Sr2C2I (P-1)
functional: r2SCAN+rVV10
EFG V_zz (I): -4.05 ×10²¹ V/m²
quadrupole asymmetry parameter for iodine: 0.99
I quadrupolar coupling constant C_Q (absolute value): 67.4 MHz
highest pure quadrupole resonance frequency of iodine: 17.9 MHz

Mg14ZnCoO16 (P4/mmm)
functional: r2SCAN+U
EFG V_zz (Zn): -0.26 ×10²¹ V/m²
quadrupole asymmetry parameter for zinc: 0.02
Zn quadrupolar coupling constant C_Q (absolute value): 0.767 MHz
highest pure quadrupole resonance frequency of zinc: 0.230 MHz
EFG V_zz (Co): 10.7 ×10²¹ V/m²
quadrupole asymmetry parameter for cobalt: 0.10

beta-MnB
functional: r²SCAN
EFG V_zz (Mn): 0.98 ×10²¹ V/m²
quadrupole asymmetry parameter for manganese: 0.29
Mn quadrupolar coupling constant C_Q (absolute value): 7.85 MHz
highest pure quadrupole resonance frequency of manganese: 2.32 MHz
EFG V_zz (B): -0.15 ×10²¹ V/m²
quadrupole asymmetry parameter for boron: 0.93

CeMnI6 (P-31m)
functional: r2SCAN+U+rVV10
EFG V_zz (Mn): -0.43 ×10²¹ V/m²
quadrupole asymmetry parameter for manganese: 0.00
Mn quadrupolar coupling constant C_Q (absolute value): 3.40 MHz
highest pure quadrupole resonance frequency of manganese: 1.02 MHz
EFG V_zz (I): -18.8 ×10²¹ V/m²
quadrupole asymmetry parameter for iodine: 0.91